First-principles data

Within rev-vdW-DF2 + harmonic transition-state theory, inward diffusion of N at the Si/Ti-terminated TiSi(210) surface (axes b < c < a, the most weakly bound atom of an adsorbed layer of 5.1 N atoms/nm² (5 per cell), with the others left on the surface, from its most stable site up to 2.15 Å deep to that 2.15 to 4.3 Å deep) (remark: not checked against measurements) is found to have a log10 of the rate constant in s⁻¹ (200 °C) of -5.9, a log10 of the rate constant in s⁻¹ (300 °C) of -2.6 and a log10 of the rate constant in s⁻¹ (400 °C) of -0.3.
Within r2SCAN meta-GGA, an ordered alloy with Mo on 1 of 8 Ti sites in TiN in Fm-3m, cubic (neutral Ti7MoN8 cell of symmetry Fm-3m, in tension along [100], other stresses relaxed) is found to have a volume change (at 1% tensile strain) of 0.6 %, a volume change (at 2.5% tensile strain) of 1.6 %, a volume change (at 5% tensile strain) of 3.3 %, a volume change (at 7.5% tensile strain) of 5.1 %, a volume change (at 10% tensile strain) of 6.7 % and a volume change (at 12.5% tensile strain) of 8.4 %.
A Ga atom (neighbours O at 1.88, 1.88, 1.92 and 2.03 Å; H at 1.69 Å; nearest metal Ga at 3.01 Å; 1.69 Å from the defect) at an O vacancy holding one H (charge -1; as H on metal; the missing O was bonded to 1 In, 1 Ga and 1 Zn; nearest metals Ga at 1.7 Å, Zn at 1.7 Å, In at 2.4 Å, Ga at 2.6 Å and In at 2.9 Å) in amorphous InGaZnO4 (a-InGaZnO4) was studied in LAK ΔSCF on r2SCAN geometries (remark: not checked against measurements; a learned potential made the glass; it may ionize in a larger cell; metals trap two of the electrons, and in HSE06 such forms are almost never as stable as charge +1; without the cell's charged background, about 0.2 eV higher per unit of positive charge), where its core-level Ga 2p binding-energy shift (relative to its element's mean in the defect-free film) equals -0.37 eV.
Within r2SCAN meta-GGA, Sn on the Al site in rhombohedral LaAlO3 (ground-state configuration in each charge state) (remark: rough, as the host's stress is far from linear; not checked against measurements) is found to have a relaxation volume (charge -1, Fermi level at the valence band top) of 23.2 Å³, a relaxation volume (charge -1, Fermi level at the conduction band bottom) of 24.2 Å³, a slope of the formation energy with tensile biaxial strain in the (001) plane (charge -1, Fermi level at the valence band top) of -533 meV/%, a slope of the formation energy with tensile strain under uniaxial stress along [100] (charge -1, Fermi level at the valence band top, minimum over orientations) of -323 meV/% and a slope of the formation energy with tensile strain under uniaxial stress along [100] (charge -1, Fermi level at the valence band top, maximum over orientations) of -18 meV/%.
The reaction Si-N + H2S → Si-SH + H-N of one molecule with one Si-N bond in non-crystalline Si2N2O (lowest value found among bonds of this type) was studied in rev-vdW-DF2 on r2SCAN+rVV10 geometries (remark: barely checked against measurements; a learned potential made the glass; probably about 0.2 eV too low, to judge by coupled cluster on molecules; the attacked bond doesn't fully break), where its transition-state energy (relative to the free gas and the empty glass) equals 1.17 eV.
Within r2SCAN+rVV10, the band of the antisymmetric N-H stretch of hydrogen-bonded NH2 bonded to Si (one mode per cell) at the reacting site after the step N-H* + SiMe3(NMe2) → N-SiMe3* + HNMe2 on β-Si3N4(10-10) with surface densities of 4.5 nm⁻² for NH2 and 4.5 nm⁻² for NH (supercell cross-section 1.3 nm²) (remark: such values missed their lab check in r2SCAN+rVV10; the product may have lower forms; rough for a hydrogen-bonded group) is found to have an anharmonic wavenumber (Morse estimate) of 3396 cm-1.
Re in P63/mmc (in tension along [2-1-10], other stresses relaxed) was studied in r2SCAN meta-GGA (remark: in r2SCAN the structure is unstable, or nearly so, even before it's strained; the structure may change to another form before the highest stress), where its transverse strain (along [0001], at 8.1% tensile strain) equals -2.5 %, its transverse strain (along [0001], at 8.8% tensile strain) equals -2.9 %, its transverse strain (along [0001], at 10% tensile strain) equals -3.2 %, its transverse strain (along [0001], at 12.5% tensile strain) equals -3.9 %, its transverse strain (along [0001], at 14.2% tensile strain) equals -4.4 % and its transverse strain (along [0001], at 15% tensile strain) equals -4.6 %.
The Ga–vacancy complex (Ga_Si–V_Si) in Si (ground-state configuration in each charge state) was studied in HSE06 hybrid DFT, where its relaxation volume (charge +1, Fermi level at the valence band top) equals -3.4 Å³, its relaxation volume (charge +1, Fermi level at the conduction band bottom) equals -6.3 Å³, its slope of the formation energy with tensile biaxial strain in the (001) plane (charge +1, Fermi level at the valence band top) equals 26 meV/%, its slope of the formation energy with tensile strain under uniaxial stress along [110] (charge +1, Fermi level at the valence band top, minimum over orientations) equals 9 meV/% and its slope of the formation energy with tensile strain under uniaxial stress along [110] (charge +1, Fermi level at the valence band top, maximum over orientations) equals 16 meV/%.
Within PBEsol ΔSCF on r2SCAN+rVV10 geometries, a C atom (bonded to 3 F and C; C-F 1.31 to 1.42 Å, C-C 1.55 Å) of intact adsorbed hexafluoroacetylacetone (enol) on fluorinated monoclinic HfO2(001), with 7.6 bridging F per nm² (coverage 0.95 per nm²) (remark: its lab check passed, but had no case like this; one of several forms of this termination; the surface is metastable, as it has a lower form; at best metastable, as a reacted form is lower) is found to have a core-level C 1s binding energy (from the vacuum level of the adsorbate-free surface, calibrated to one measured line) of 298.20 eV.
A Ga atom (bonded to 4 O; 3.88 Å from the defect) at interstitial H (charge +1; as a hydroxyl; nearest metals Ga at 2.3 Å, Zn at 2.4 Å, Zn at 2.8 Å, Ga at 3.0 Å and Ga at 3.3 Å) in amorphous ternary oxide containing gallium and zinc in a mole ratio of 5 to 1 was studied in r2SCAN meta-GGA (remark: such values missed their lab check; a learned potential made the glass), where its quadrupole coupling C_Q of ⁷¹Ga equals -25.4 MHz and its field-gradient asymmetry η equals 0.28.
Within ωB97M-V/C-PCM//B3LYP-D4 with no outer waters and a literature proton hydration energy, the formation of [Au(C2H4NO2)(OH)(H2O)]⁺(aq) from [Au(C2H5NO2)(OH)(H2O)2]²⁺(aq) with release of H⁺ and H2O into solution (ligand, in any protonation state: glycinate) (remark: the same calculation in ωB97M-V/SMD missed its lab check) is found to have a pKa at 25 °C of -17.2.
the aqueous cleavage of the Si-N bond of Si(NH2)F2-N(SiH3)2 (a cluster model of silicon nitride) by HO2⁻ (keeping its O-O bond) (3 further explicit waters, etchant at 1 mol/L, associative path) was studied in LC-ωPBE-D3(BJ)/SMD//B3LYP-D4 (remark: this method missed its lab check; probably overstates the barrier, as another protonated group would leave first; ωB97M-V's Si-N barriers are far below those from measured etch rates), where its Gibbs energy barrier at 25 °C (largest rise from the reactants or any minimum reached first) equals 49.8 kJ/mol and its log10 of the Eyring rate per bond in s⁻¹ (25 °C, 1 mol/L of etchant) equals 4.1.
Within harmonic transition-state theory on r2SCAN+rVV10//rev-vdW-DF2, the elementary step CH3CH2CH3* + * → CH3CH2CH2* + H* on Pt(111) (remark: the same calculation in rev-vdW-DF2 missed its lab check on barriers) is found to have a log10 of the forward rate constant in s⁻¹ (200 °C) of 7.3, a log10 of the forward rate constant in s⁻¹ (300 °C) of 8.1, a log10 of the forward rate constant in s⁻¹ (400 °C) of 8.7, a log10 of the backward rate constant in s⁻¹ (300 °C, per site at unit coverages) of 5.6 and a log10 of the reaction probability per collision from the gas (300 °C) of -2.3.
Within GGA-PBEsol, the band of the antisymmetric Hf-O stretch of OH bonded to Hf (mixed with the bend of OH bonded to Hf; the higher in wavenumber of 2 such; one mode per cell) at the reacting site before the step O-H* + O-Hf(OH)3* → (O)2Hf(OH)2* + H2O (earlier: HfCl4 binds at O-H and loses Cl as HCl, then H2O replaces the grafted group's Cl with OH, releasing HCl (three times)) on hydroxylated α-Al2O3(0001) with a bridging OH density of 15.3 nm⁻² (supercell cross-section 1.4 nm²) (remark: such values missed their lab check in r2SCAN+rVV10) is found to have a harmonic wavenumber of 583 cm-1.
An O atom (neighbours Zn at 1.90 Å (which has 4 O), Zn at 1.96 Å (4 O), Zn at 1.96 Å (4 O); 5.65 Å from the defect) at an O vacancy holding one H (charge 0; as H on metal; the missing O was bonded to 2 Ga and 1 Zn; nearest metals Zn at 1.6 Å, Ga at 2.0 Å, Ga at 2.6 Å, Ga at 3.2 Å and Zn at 3.2 Å) in amorphous ternary oxide containing gallium and zinc in a mole ratio of 1 to 2 was studied in LAK on r2SCAN geometries (remark: not checked against measurements; a learned potential made the glass; it may ionize in a larger cell; this form is never the stable one in HSE06), where its isotropic ¹⁷O hyperfine coupling equals -50.2 MHz, its principal ¹⁷O hyperfine value (smallest in size) equals -40.4 MHz, its principal ¹⁷O hyperfine value (middle in size) equals -40.7 MHz and its principal ¹⁷O hyperfine value (largest in size) equals -69.5 MHz.
the reaction EtCpH* → (EtCp)* + H* on Si-terminated NiSi2(111) precovered with 13.0 Si per nm² (1.15 nm² cell, EtCpH: 1-ethylcyclopentadiene) was studied in harmonic transition-state theory on r2SCAN+rVV10//rev-vdW-DF2 (remark: the same calculation in rev-vdW-DF2 missed its lab check on clean surfaces' barriers; the surface itself rearranges; the barrier may be too high, as the path starts above the reactants' lowest state), where its log10 of the forward rate constant in s⁻¹ (200 °C) equals -0.2, its log10 of the forward rate constant in s⁻¹ (300 °C) equals 2.4 and its log10 of the forward rate constant in s⁻¹ (400 °C) equals 4.2.
Within transition-state theory on r2SCAN+rVV10, the reaction Al-O + NH3 → Al-NH2 + H-O of one molecule with one Al-O bond in non-crystalline Al3O3N (at one 1.78 Å bond picked for a low transition state and for a low product, with the attacked Al bonded to 4 O and 1 N, and the leaving O to 3 Al at angles of 131° and 134° to the bond) (remark: not checked against measurements; a learned potential made the glass; other bonds change too; the search is unsure in glasses with a metal; includes the molecule's move from another atom, where it may react more easily; the attacked bond doesn't fully break; no tunnelling or back reaction) is found to have a log10 of the rate constant in s⁻¹ (once the molecule is beside the bond, 400 °C) of 8.7 and a log10 of the rate constant in s⁻¹ (once the molecule is beside the bond, 900 °C) of 10.7.
Within HSE06 hybrid DFT, a Zr atom (bonded to 6 O at 1.94 to 2.32 Å; 3.5 Å from the defect's centre; 1.3 Å into the amorphous ZrO2 from the interface) at interstitial H (charge +1; 4.6 Å into the amorphous ZrO2 from the interface) in a stack of amorphous SiO2 capped with amorphous ZrO2 (remark: one small model of the interface) is found to have an intrinsic-atomic-orbital (IAO) charge of Zr (ground state) of 1.67 e.
interstitial O atom in the vicinity of the a-ZrO2/a-Al2O3 interface (5.5 Å from interface 1 on the a-Al2O3 side, q = 0: 2 Al + 1 O neighbours, q = -2: 4 Al neighbours, EF = E_VBM(a-ZrO2), O2 molecule as reference) was studied in HSE06 hybrid DFT (remark: one site in one model; includes a wider rearrangement of the stack; not checked against measurements), where its formation energy (charge -1) equals 3.17 eV and its formation energy (charge -2) equals 4.95 eV.
Within HSE06 hybrid DFT, the F–P complex (F_N–P_N) in GaN (charge +1, spin 1/2, about C1 symmetry, nucleus: P with 4 Ga at 2.22 to 2.25 Å, part of the defect, 2.23 Å from the atom with the most spin) (remark: this charge is never the stable one; the isotropic part lacks core polarization) is found to have an isotropic ³¹P hyperfine coupling a of 31.8 MHz and an axial ³¹P hyperfine coupling b (A∥ = a + 2b) of 9.33 MHz.
Within r2SCAN meta-GGA, the Ru-S pair (Ru on Mo's site and S on Mo's site) in Mo in Im-3m, cubic (supercell with 108 lattice sites) (remark: not checked against measurements; only an order of magnitude, with no vibrational entropy) is found to have a log10 of the equilibrium pairing constant (the pairs' concentration over the product of the lone atoms', all per host atom, in dilute solution at 100 °C) of 5.6 and a log10 of the equilibrium pairing constant (the pairs' concentration over the product of the lone atoms', all per host atom, in dilute solution at 400 °C) of 3.5.
Within r2SCAN meta-GGA, In hopping between interstitial positions in MoSi2 in I4/mmm, tetragonal is found to have a Bader charge of In (at the transition state) of -0.59 e, a magnetic moment of In (at the transition state) of 0 μB, a relaxation volume (at the transition state) of 32.0 Å³, a shortest In-Si distance (at the transition state) of 2.34 Å and a shortest In-Mo distance (at the transition state) of 2.62 Å.
A recoiling C atom in SiC in P6_3mc, hexagonal (4H stacking, 192-atom box at 0 K, recoil from one of the crystallographically distinct sites, bound to 4 silicon atoms, knock-on direction tilted about 3° from [000-1] and 3° from aiming at a bonded neighbour, with the Si atom 1.9 Å ahead lying 0.1 Å off the recoil line) was studied in r2SCAN molecular dynamics, where its greatest kinetic energy of any other atom (after a recoil of 11.9 eV) equals 5.7 eV, its greatest kinetic energy of any other atom (after a recoil of 14.3 eV) equals 7.1 eV, its greatest kinetic energy of any other atom (after a recoil of 17.2 eV) equals 9.0 eV, its greatest kinetic energy of any other atom (after a recoil of 20.6 eV) equals 11.1 eV, its greatest kinetic energy of any other atom (after a recoil of 24.8 eV) equals 13.9 eV and its greatest kinetic energy of any other atom (after a recoil of 29.7 eV) equals 17.4 eV.
Within r2SCAN meta-GGA, diffusion of the pair of substitutional Cu and a vacancy on Si sites in bulk tetragonal WSi2 (remark: this method missed its lab check) is found to have a migration barrier of 0.57 eV.